Simulation summary

With r2SCAN+rVV10, we obtain for Pb on In's site in In3AlAs4 (P-43m) (an ordered alloy) a Bader charge of the Pb atom (defect charge +1) of 0.62 e.

Calculations on the reaction Ru(hfac)2(CO)2* → Ru(CF3C(O)CC(CF3)O)(hfac)(CO)2* + H* on Ru(0001) precovered with 15.7 Zn per nm² (1.59 nm² cell, hfac: hexafluoroacetylacetonate) with harmonic transition-state theory on rev-vdW-DF2 (remark: this method missed its lab check on clean surfaces' barriers; the barrier may be too high, as the path starts above the reactants' lowest state; may be too fast, as any rise to the separated fragments isn't counted) yield a log10 of the forward rate constant in s⁻¹ (200 °C) of -12.3, a log10 of the forward rate constant in s⁻¹ (300 °C) of -8.0, a log10 of the forward rate constant in s⁻¹ (400 °C) of -4.9 and a log10 of the reaction probability per collision from the gas (300 °C) of -23.0.

With DFT-PBEsol, we obtain for the band of the bend of SiH bonded to two Ge and Si (the lower in wavenumber of 2 such; one mode per cell) at the reacting site before the step Cl* + H* → HCl(g) (at neighbouring atoms of two dimers in one row (Si-Cl and Si-H)) on otherwise clean Si0.25Ge0.75(001)-2×1 (2.5 nm² cell) (remark: not checked against measurements) an infrared intensity (per cell, field normal to the surface) of 0.0 km/mol.

Calculations on a Ga atom (bonded to 4 O; 2.64 Å from the defect) at interstitial H (charge +1; as a hydroxyl; nearest metals Ga at 2.4 Å, Ga at 2.4 Å, Ga at 2.6 Å, Ga at 2.9 Å and Ga at 2.9 Å) in Ga-Zn-O in the amorphous phase (Ga:Zn at. ratio 2:1) with DFT-r2SCAN (remark: such values missed their lab check; a learned potential made the glass; includes a lasting rearrangement of the glass) yield a quadrupole coupling C_Q of ⁷¹Ga of 13.2 MHz and a field-gradient asymmetry η of 0.77.

Calculations on an O atom (bonded to 1 In and 2 Ga; 2.99 Å from the defect) at an O vacancy (charge 0; the missing O was bonded to 3 Ga; nearest metals Ga at 1.4 Å, Ga at 1.9 Å, Ga at 2.3 Å, In at 3.4 Å and Ga at 3.7 Å) in In-Ga-O in the amorphous phase (In:Ga at. ratio 1:1) with HSE06 on r2SCAN geometries (remark: such values missed their lab check; a learned potential made the glass) yield a quadrupole coupling C_Q of ¹⁷O of 5.17 MHz.

With r2SCAN+rVV10, we obtain for the reaction O-Co(C5H5)* + H2O → O-Co(OH)* + CpH (co-reactant's ligand exchange; following O-H* + CoCp2 → O-Co(C5H5)* + CpH; the grafted Co is bonded to two O of the surface) on hydroxylated monoclinic-phase HfO<sub>2</sub> (-111), OH site density 2.3 per nm² terminal plus 2.3 per nm² bridging (1.31 nm² cell) a length of the new Co-O bond in the product of 1.88 Å.

Calculations on a substitutional Ti impurity at the Ga site in AlGa<sub>7</sub>As<sub>8</sub> (F-43m) (an ordered alloy, on the 24g site with 4 As neighbours at a mean 2.46 Å) with DFT-HSE06 (remark: this method missed its lab check on levels) yield a zero phonon line (electron capture at charge +1) of 1.16 eV.

Calculations on the homogeneous gas-phase protolytic reaction between Sn(CH<sub>3</sub>)<sub>4</sub> and HCOOH producing Sn(HCOO)(CH<sub>3</sub>)<sub>3</sub> and CH<sub>4</sub> with CCSD(T)//ωB97X-D3(BJ) (remark: the same calculation in ωB97M-V missed its lab check on activation energies; its basis overbinds saddles with such heavy atoms, so the barrier is probably too low) yield an activation enthalpy at 298 K (from separated reactants, singlet path) of 104.5 kJ/mol.

Calculations on a H interstitial defect adjacent to a H interstitial defect in C-type yttria (charge +1, spin 1/2, about C1 symmetry, nucleus: O with 4 Y at 2.24 to 2.32 Å and 1 H at 2.54 Å, 2.54 Å from the atom with the most spin) with DFT-HSE06 (remark: this charge is never the stable one) yield a net p spin on the atom (in its PAW sphere) of 0.046 electrons.

Calculations on the Mo_W defect in freestanding single-layer 2H-WS<sub>2</sub> at +4% biaxial strain with r2SCAN+rVV10 yield a most stable charge with Fermi level in mid gap of 0.00 e.

Calculations on the transition state for hydrolytic cleavage of the Ti-O bond of the TiF<sub>3</sub>-OTi(OH)<sub>3</sub> cluster of TiO<sub>2</sub> under acid attack by H<sub>3</sub>O⁺ in water (3 further explicit waters, etchant at 1 mol/L, hydrolysis; at this point: Ti-O breaks) with B3LYP-D4/C-PCM yield a magnitude of the imaginary frequency of 93 cm-1.

With DFT-HSE06, we obtain for Sn on Zn's site with added H near the interface of amorphous Al2O3 on ZnO(11-20) (2.3 Å into the ZnO from interface 1) (remark: one site in one model; not checked against measurements) a binding energy (positive if bound) relative to interstitial H 5.5 Å into the ZnO (Fermi level at the VBM of ZnO) of 0.30 eV, a binding energy (positive if bound) relative to interstitial H 5.5 Å into the ZnO (Fermi level at mid-gap of ZnO) of 0.30 eV and a binding energy (positive if bound) relative to interstitial H 5.5 Å into the ZnO (Fermi level at the CBM of ZnO) of 0.69 eV.